Calculated properties

According to DFT (r2SCAN), Mg2Cd4S3Se3 (space group Cm) (remark: doubtful) has a mean electron effective mass of 0.25 electron masses.

According to DFT (PBEsol), LiCdIrH6 (space group F-43m) has a mean electron effective mass of 0.54 electron masses.

According to LAK, half-Heusler VCoGe has a mean electron effective mass of 0.49 electron masses.

According to DFT (PBEsol), MgPb4Se5 (space group Immm) has a mean electron effective mass of 0.17 electron masses.

According to SCAN+rVV10, BaCa4O5 (space group C2/m) (remark: doubtful) has a mean electron effective mass of 0.56 electron masses.

At the hybrid DFT (HSE06) level, Cu2NiSiO4 (space group P2/m) shows a mean electron effective mass of 0.69 electron masses.

At the HISS level, SnGe12Si3 (space group P3m1) shows a mean electron effective mass of 0.14 electron masses.

At the DFT (PBEsol) level, BaCaW2O8 (space group I-4) (remark: doubtful) shows a mean electron effective mass of 2.01 electron masses.

According to DFT (PBEsol), Zn3Mg3Se5Te (space group P3m1) has a mean electron effective mass of 0.12 electron masses.

At the DFT (PBEsol) level, Na2InScSeS3 (space group Pm) shows a mean electron effective mass of 0.41 electron masses.

According to HISS, SnGe2O6 (space group Ima2) has a mean electron effective mass of 0.38 electron masses.

At the DFT (r2SCAN) level, SbAlF6 (space group R-3) shows a mean electron effective mass of 0.98 electron masses.

At the WC level, Na4BaAs2 (space group R-3m) shows a mean electron effective mass of 0.08 electron masses.

According to DFT (r2SCAN), Cd3MgS2Se2 (space group R3m) has a mean electron effective mass of 0.16 electron masses.

According to DFT (PBEsol), NaLi2P (space group Fm-3m) has a mean electron effective mass of 0.31 electron masses.

According to rev-vdW-DF2, HfTi2Fe3Al6 (space group Imm2) (remark: doubtful) has a mean electron effective mass of 3.20 electron masses.

At the DFT (r2SCAN) level, Hg2SiS4 (space group I-42m) shows a mean electron effective mass of 0.21 electron masses.

According to SCAN+rVV10, ScBiSb2Te6 (space group R3m) has a mean electron effective mass of 1.06 electron masses.

At the HSE06+D3(BJ) level, Sn3SeS5 (space group R3) shows a mean electron effective mass of 0.36 electron masses.

According to rVV10, YHSe2 (space group P21/m) has a mean electron effective mass of 1.01 electron masses.

According to DFT (r2SCAN), Ba4BiCl5 (space group Immm) has a mean electron effective mass of 0.45 electron masses.

At the r2SCAN+D3(BJ) level, Sc2Hf2O7 (space group Fd-3m) shows a mean electron effective mass of 0.69 electron masses.

At the LAK level, MgZrIrIn (space group F-43m) shows a mean electron effective mass of 1.03 electron masses.

According to DFT (PBEsol), K2LiSb (space group F-43m) has a mean electron effective mass of 0.14 electron masses.

At the r2SCAN+SOC level, CsAlS2 (space group C2/c) shows a mean electron effective mass of 0.34 electron masses.

At the MS-PBEl level, AlGeO3 (space group P-31m) shows a mean electron effective mass of 0.40 electron masses.

At the mBEEF level, Ga2AlP2As (space group Imm2) (remark: doubtful) shows a mean electron effective mass of 0.36 electron masses.

At the HISS+SOC level, Cd2Be4S3Se3 (space group P3m1) shows a mean electron effective mass of 0.33 electron masses.

At the DFT (PBEsol) level, RbLaF4 (space group P4/mmm) shows a mean electron effective mass of 3.46 electron masses.

According to DFT (LDA), InGa3Te10 (space group Cm) has a mean electron effective mass of 0.29 electron masses.

At the SOGGA level, yttrium niobate (space group I41/amd) shows a mean electron effective mass of 0.99 electron masses.

According to HSEsol, K2CdSiSe4 (space group I-42m) has a mean electron effective mass of 0.24 electron masses.